When vacancy-ordered double perovskite cesium tellurium iodide is calculated with HSE06@PBE, the calculated bandgap is 1.76 eV. Experiment gives it a band gap of 1.5 eV (indirect). We ran DFT-r2SCAN on Ti6CN5 (C2/m) (+1.5% biaxial strain in the (100) plane) and found that its lattice parameter along the a axis is 5.182 angstrom, its unit-cell parameter b is 9.161 angstrom, its c is 5.291 angstrom, its density is 5.194 g/cm3, its average distance from each atom to its closest neighbor is 2.116 angstrom and its d_min(N–first shell) is 2.129 angstrom. We ran DFT (LDA) on orthorhombic GeTiO4 (No. 65) and found that its V/N is 9.6 Å³ per atom. When tetragonal W2TeO9 (No. 123) ((001) in-plane biaxial strain of +1%) is calculated with PET-OMAD-S (machine-learned potential), the energy relative to the unstrained structure is 4.776 meV per atom and the average in-plane stress (σxx + σyy)/2 (tensile > 0) is 5.272 GPa. We ran PET-OMat-S (machine-learned potential) on rhombohedral Li2GeTeO6 (No. 146) and found that its V/N is 9.8 Å³ per atom. When MgAl7 (R-3m) is calculated with DFT (LDA), the density is 2.691 g/cm3, the average distance from each atom to its closest neighbor is 2.806 angstrom, the lattice parameter along the a axis is 2.870 angstrom, the c is 55.34 angstrom and the mean distance between the magnesium site and the 12 closest atoms is 2.915 angstrom. When GaScO3 (Cm) is calculated with MACE-MPA-0+D3(BJ) (machine-learned potential), the formation energy per atom is -2.84 eV/atom. When NbW2Mo (Pmmm) is calculated with PET-OMat-S (machine-learned potential), the formation energy per atom is -0.06 eV/atom. We ran DFT-PBE on RbInSn2O6 (I-42m) (at 4 GPa) and found that its V/N is 13.1 Å³ per atom. When orthorhombic ZrW2TaSi8 (No. 21) is calculated with PET-OMat-S (machine-learned potential), the V/N is 14.6 Å³ per atom. We ran DFT-r2SCAN on TaSF2 (P4/mmm) (+2% biaxial strain in the (001) plane, other dimensions held) and found that its N(E) within ~0.2 eV of EF is 0.504 states/eV per atom and its mean Fermi speed is 4.733 10⁵ m/s. We ran PBE+U on LaYCo2O6 (P-3m1) (remark: not the ground state) and found that its net magnetic moment μ is 0.80 μB/atom. When a sheet of HfSSe (+0.8% uniaxial strain along a shortest lattice vector) is calculated with HSE06@PBE, the calculated Eg (direct) is 2.510 eV. We ran DFT-PBE on triclinic ordered AlTa0.5Nb0.5N2O (No. 1) (uniaxial [100] strain of -0.8%) and found that its lattice parameter along the a axis is 5.408 angstrom, its unit-cell parameter b is 5.845 angstrom, its c is 5.854 angstrom, its density is 4.186 g/cm3, its average distance from each atom to its closest neighbor is 1.836 angstrom and its d_min(N–first shell) is 1.864 angstrom. When a two-dimensional structure of InBCO is calculated with DFT-r2SCAN (remark: doubtful), the VBM depth below vacuum is 7.44 eV. When Ta3VS10 (P4mm) (at 2 GPa) is calculated with DFT-PBE, the lattice parameter along the a axis is 6.393 angstrom, the c is 10.96 angstrom, the density is 3.389 g/cm3, the average distance from each atom to its closest neighbor is 2.264 angstrom, the d_min(Ta–first shell) is 2.216 angstrom and the maximum first-shell bond length around tantalum is 2.345 angstrom. When cubic ThNi2 (No. 227) is calculated with DFT-PBEsol (remark: without LO-TO splitting), the highest phonon wavenumber at q = 0 (without LO–TO splitting) is 251 cm⁻¹. When tetragonal TiTaN2 (No. 123) is calculated with DFT-r2SCAN, the calculated bandgap is 0.00 eV. When tetragonal ordered In0.5Ga0.5P (No. 115) (lattice parameters set to InGaAs2 values) is calculated with PET-OMAD-S (machine-learned potential), the lowest zone-centre optic mode frequency (negative when imaginary) is 81.17 cm⁻¹. When cubic In6NI3 (No. 225) is calculated with PET-MAD-S 1.6 (machine-learned potential), the formation energy per atom is 0.09 eV/atom. When monoclinic ordered GeS0.125Se0.875 (No. 6) ((001) in-plane biaxial strain of -1.2%) is calculated with rev-vdW-DF2, the lattice parameter along the a axis is 4.340 angstrom, the unit-cell parameter b is 7.635 angstrom, the c is 11.02 angstrom, the density is 5.301 g/cm3, the average distance from each atom to its closest neighbor is 2.556 angstrom and the d_min(S–first shell) is 2.453 angstrom. We ran WC on tetragonal Sr2FeTaO6 (No. 123) and found that its net magnetic moment μ is 0.38 μB/atom. When hexagonal Zn3InPAs2 (No. 187) is calculated with DFT-PBEsol, the N(E) within ~0.2 eV of EF is 0.436 states/eV per atom. We ran DFT (LDA) on WS3 (P4/ncc) and found that its calculated Eg (direct) is 0.811 eV.